Calculated properties

Compound & Symmetry & Method & Arithmetic mean of the Voigt and Reuss shear moduli [GPa] & Young's modulus E in the Hill approximation [GPa] & Poisson's ratio (Hill) & Longitudinal acoustic velocity (polycrystalline average) [km s⁻¹] & Aggregate shear-wave velocity V_S [km s⁻¹] & Elastic Debye temperature θ_D [K] \\
\hline
Mg2Ge2P3Sb & C2 & PET-OMat-S+D3(BJ) (machine-learned potential) & 26.78 & 70.00 & 0.307 & 5.183 & 2.735 & 317.0 \\